Calculated properties

formula & space group & system & functional & remark & result \\
\hline
CdSiN2 & I-42d & (102) surface, ending in N over Cd2Si2N2 & DFT (r2SCAN) & - & outer atoms move out from slab middle (N) 0.08 Å \\
MgO & - & Li$_\text{Mg}$-V$_\text{Mg}$ & hybrid DFT (HSE06) & - & transition level above valence band (0/-1) 1.27 eV; transition level below conduction band (0/-1) 5.27 eV; transition level above valence band (-1/-2) 1.34 eV; transition level below conduction band (-1/-2) 5.21 eV; transition level above valence band (-2/-3) 1.74 eV; transition level below conduction band (-2/-3) 4.80 eV \\
Sr$_{2}$RhTaO$_{6}$ & I4/m & point defect V$_\text{O}$, site 8h at 0.22 0.29 0 & DD-RSH-CAM & further charges may be stable & transition level above valence band (+2/+1) 1.24 eV; transition level below conduction band (+2/+1) 2.98 eV; transition level above valence band (+1/0) 2.38 eV; transition level below conduction band (+1/0) 1.84 eV \\
Zn$_{2}$SeS & R3m & point defect Al$_\text{Zn}$, site 3a at 0 0 0 & hybrid DFT (HSE06) & - & transition level above valence band (+1/0) 2.58 eV; transition level below conduction band (+1/0) 0.03 eV \\
CdZnO$_{2}$ & Pna2$_{1}$ & point defect N$_\text{O}$, site 4a at 0.1 0.14 0.41, in the growth that favours it most & r2SCAN with HSE06 band edges & - & formation energy with Fermi level in mid gap 3.09 eV \\
Bi$_{3}$VO$_{7}$(001) surface & P$\bar{1}$ & terminated by Bi over O, from the bulk band edges & hybrid DFT (HSE06) & - & electron affinity 2.8 eV \\
YPSe$_{3}$S & P$\bar{1}$ & point defect Zr$_\text{Y}$, in the growth that favours it most & r2SCAN+rVV10 with HSE06 band edges & - & formation energy with Fermi level at valence band top (charge +1) -0.45 eV; formation energy with Fermi level at valence band top (charge -1) 2.92 eV \\
HfO$_{2}$ & Pca2$_{1}$ & point defect Mn$_\text{i}$ & hybrid DFT (HSE06) & - & transition level above valence band (-2/-3) 5.77 eV; transition level below conduction band (-2/-3) 0.32 eV \\
ZnO & - & V$_\text{Zn}$-H$_\text{i}$ & PBE0 & - & transition level above valence band (+1/0) 0.60 eV; transition level above valence band (0/-1) 1.02 eV \\
CaO$_{2}$(100) surface & Pna2$_{1}$ & terminated by O over Ca, from the bulk band edges & hybrid DFT (HSE06) & - & electron affinity 0.1 eV \\
HfZrO4 & Pc & vacancy of O next to a vacancy of O, an ordered alloy & DFT (r2SCAN) & - & transition level above valence band (+4/+2) 2.89 eV; transition level above valence band (+2/+1) 3.00 eV; transition level above valence band (+1/0) 3.15 eV; transition level above valence band (0/-2) 4.13 eV; transition level above valence band (-2/-4) 4.45 eV \\
Sr7GeN6 & Pbcn & C on N's site, site 8d at 0.04 0.4 0.36 & r2SCAN with HSE06 band edges & - & emission width at 300 K (hole capture at charge -1) 0.40 eV \\
Tl$_{4}$SiS$_{4}$ & Cc & point defect P$_\text{S}$, site 4a at 0.47 0.06 0.62, in the growth that favours it most & r2SCAN+rVV10 with HSE06 band edges & - & formation energy with Fermi level at valence band top (charge -1) 1.82 eV; formation energy with Fermi level at valence band top (charge -2) 4.44 eV \\
Ca$_{2}$Al$_{3}$Si$_{4}$(001) surface & Cmc2$_{1}$ & terminated by a half-occupied layer of Ca over 2 Si & DFT (r2SCAN) & - & work function 3.4 eV \\
α-SrSiO$_{3}$ & - & point defect V$_\text{O}^{0}$, site 8f at 0.11 0.31 0.75, O-rich & DFT (r2SCAN) & - & formation energy 5.8 eV \\
hexagonal La$_{2}$O$_{3}$ & P$\bar{3}$m1 & N$_\text{O}$-V$_\text{O}$ & hybrid DFT (HSE06) & N_O–v_O(+6) has rearranged away from the named sites; N_O–v_O(+6) may not be converged; a level of N_O–v_O may be missing & metastable transition level above valence band (+6/+5) 1.65 eV; metastable transition level below conduction band (+6/+5) 3.65 eV \\